DFT results

MS-PBEl run on RuNb2 (P-3m1, no. 164), (11-20) face, 9.0 Å film finished: electronic density of states near the Fermi level (within about 0.2 eV) = 0.837 states/eV per atom
r2SCAN+SOC run on Fe2CrV (F-43m, no. 216) (remark: doubtful) finished: electronic density of states near the Fermi level (within about 0.2 eV) = 0.947 states/eV per atom, max. atomic spin moment m_s = 2.519 Bohr magnetons, largest magnitude of the atomic orbital moment μ_L = 0.039 Bohr magnetons
DFT-HSE06 run on GaNiLa2Si2 (Imm2, no. 44), (010) face, 4.2 Å film finished: electronic density of states near the Fermi level (within about 0.2 eV) = 0.390 states/eV per atom
DFT-HSE06 run on LaSrSi4 (I-4m2, no. 119), (100) face, 4.4 Å film finished: electronic density of states near the Fermi level (within about 0.2 eV) = 0.514 states/eV per atom
vdW-DF3-opt1 run on NiAgCu2Al6 (P3m1) finished: electronic density of states near the Fermi level (within about 0.2 eV) = 0.285 states/eV per atom
DFT (LDA) run on Al4GaCo5 (P4/mmm, no. 123), (110) face, 8.0 Å film finished: electronic density of states near the Fermi level (within about 0.2 eV) = 0.758 states/eV per atom
DFT-PBEsol run on Sn2AuNi (Pmmn, no. 59), (001) face, 9.0 Å film finished: electronic density of states near the Fermi level (within about 0.2 eV) = 0.576 states/eV per atom
DFT-PBEsol run on Ta3NbN4 (Imm2), (100) surface, 4.4 Å film finished: electronic density of states near the Fermi level (within about 0.2 eV) = 0.913 states/eV per atom